First-principles data

## Hf3ZrO8 (I-42m), -1% biaxial strain in the (001) plane
PBEsol results
lowest zone-center optical phonon frequency (negative if imaginary): 71.81 cm^-1
average ε∞: 5.276
orientationally averaged refractive index in the long-wavelength limit: 2.297
ne − no: -0.093

## UCsO₃Br (P2₁/m), +1% uniaxial strain along [010]
PBEsol results
lowest zone-center optical phonon frequency (negative if imaginary): 27.63 cm^-1
average ε∞: 3.818
orientationally averaged refractive index in the long-wavelength limit: 1.954

## Pt₂ZrS₂Se₄ (Cm)
PET-OMat-S+D3(BJ) (machine-learned potential) results
lowest zone-center optical phonon frequency (negative if imaginary): 44.76 cm^-1

## Al₃Co₂Ce (P6/mmm)
SevenNet-0 (machine-learned potential) results
lowest zone-center optical phonon frequency (negative if imaginary): 76.33 cm^-1

## L12 TiPd3 (Pm-3m), -2.4% biaxial strain in the (111) plane
MEAM (force field) results
lowest zone-center optical phonon frequency (negative if imaginary): 133.5 cm^-1

## SnCuPd₂ (P4/mmm), at 2 GPa
r2SCAN results
lowest zone-center optical phonon frequency (negative if imaginary): 98.16 cm^-1

## TiTlLiF₆ (P312)
SevenNet-0 (machine-learned potential) results
lowest zone-center optical phonon frequency (negative if imaginary): 50.27 cm^-1

## Fe₅Hf₄Sc (P4/mmm)
MACE-MPA-0 (machine-learned potential) results
lowest zone-center optical phonon frequency (negative if imaginary): 46.87 cm^-1

## hcp copper, +1.5% biaxial strain in the (0001) plane
MACE-MPA-0 (machine-learned potential) results
lowest zone-center optical phonon frequency (negative if imaginary): 109.4 cm^-1

## Hg₃MgS₂TeSe (Pm)
PET-OMat-S (machine-learned potential) results
lowest zone-center optical phonon frequency (negative if imaginary): 16.41 cm^-1

## C₂₈H₂₄N₂O₄S₄ (P1̄), at 2 GPa
rVV10 results
remark: doubtful: the cell isn't fully relaxed
lowest zone-center optical phonon frequency (negative if imaginary): 56.70 cm^-1

## SnPt₆Ta (P4/mmm)
PET-MAD-S 1.6 (machine-learned potential) results
lowest zone-center optical phonon frequency (negative if imaginary): 61.59 cm^-1

## Au₄MnNb₅ (P4/mmm)
PBEsol results
lowest zone-center optical phonon frequency (negative if imaginary): 34.70 cm^-1

## TaGeSb (P4/nmm)
PET-OMat-S (machine-learned potential) results
lowest zone-center optical phonon frequency (negative if imaginary): 92.69 cm^-1

## C₇H₁₀O₅ (P1), at 1 GPa
r2SCAN+D3(BJ) results
lowest zone-center optical phonon frequency (negative if imaginary): 75.30 cm^-1

## Ag2FeCuBi2O8 (P-4)
r2SCAN results
lowest zone-center optical phonon frequency (negative if imaginary): -144.1 cm^-1

## AlNi₆Ti₅ (Immm)
MACE-MPA-0 (machine-learned potential) results
lowest zone-center optical phonon frequency (negative if imaginary): -50.77 cm^-1

## La₂SrTe₂F₄ (I4/mmm)
r2SCAN results
lowest zone-center optical phonon frequency (negative if imaginary): 62.64 cm^-1

## Hf2Ir2Co2InSi (P-4m2)
PET-OMat-S (machine-learned potential) results
lowest zone-center optical phonon frequency (negative if imaginary): 56.30 cm^-1

## WMoO₆ (P4mm)
PBEsol results
remark: doubtful: two programs disagree under PBEsol
lowest zone-center optical phonon frequency (negative if imaginary): -410.6 cm^-1

## Cu₃Ag₄Ni (C2/m)
SevenNet-0 (machine-learned potential) results
lowest zone-center optical phonon frequency (negative if imaginary): 11.46 cm^-1

## Al₂GaBAs₄ (Imm2)
PET-OMat-S (machine-learned potential) results
lowest zone-center optical phonon frequency (negative if imaginary): -91.34 cm^-1

## C₃S₈ (P1̄)
MACE-MPA-0+D3(BJ) (machine-learned potential) results
lowest zone-center optical phonon frequency (negative if imaginary): 34.14 cm^-1

## Mg4Sc2N (I4/mmm)
PET-OMat-S (machine-learned potential) results
lowest zone-center optical phonon frequency (negative if imaginary): 111.0 cm^-1

## Cu₄Ni₃Mo (P4̄m2)
PBEsol results
lowest zone-center optical phonon frequency (negative if imaginary): 123.2 cm^-1

## Pd₂Co₂Fe₃Mn₃ (P4mm)
PET-OMat-S (machine-learned potential) results
lowest zone-center optical phonon frequency (negative if imaginary): 67.77 cm^-1

## Nb₃TiHf₂C₂ (P3m1)
PET-OMat-S (machine-learned potential) results
lowest zone-center optical phonon frequency (negative if imaginary): 29.14 cm^-1

## CdSrRb₂Sb₂ (P4̄m2)
PET-OMAD-S (machine-learned potential) results
lowest zone-center optical phonon frequency (negative if imaginary): 49.51 cm^-1

## NbLuN₂ (P6₃/mmc)
PET-OMAD-S (machine-learned potential) results
lowest zone-center optical phonon frequency (negative if imaginary): 84.37 cm^-1

## C₅H₅Br₂N (Pca2₁)
r2SCAN+D3(BJ) results
lowest zone-center optical phonon frequency (negative if imaginary): 19.79 cm^-1

## Co₄V₃TiGe₄ (Pm)
MACE-MPA-0 (machine-learned potential) results
lowest zone-center optical phonon frequency (negative if imaginary): 75.43 cm^-1

## Ni3B2 (Imma)
PET-OMat-S (machine-learned potential) results
lowest zone-center optical phonon frequency (negative if imaginary): 102.4 cm^-1